Q: What does one-shot HSE06 on r²SCAN+rVV10 orbitals and geometries give for a free-standing (010) film of 6 cation layers cut from polar orthorhombic (Pca21) ZrO2 (polar axis c, 2×1 cell, bare, doped with 2 La for Zr and 1 O vacancy per 54 Å² cell, dopants in the outermost cation layer) (remark: not checked against measurements; includes a lasting rearrangement of the host)?
A: The La dopant formation energy with hexagonal La₂O₃ as source and monoclinic ZrO₂ as sink is -0.526 eV per La.

Task: estimate the LDA on r²SCAN+rVV10 geometries result for a freestanding (111)-oriented monoclinic Hf₀.₅Zr₀.₅O₂ (P21/c) thin film with a thickness of 6 cation layers (Hf and Zr on alternating cation planes, unpassivated surfaces, 2 La_Hf and 1 V_O per 49 Å² supercell, dopants in the next-to-outermost cation layer) (remark: not checked against measurements).
Answer: La dopant formation energy with hexagonal La₂O₃ as source and monoclinic HfO₂ as sink 0.066 eV per La and vacuum-level step change ΔΔE_vac (doped minus undoped, dopant side minus opposite side) -0.66 eV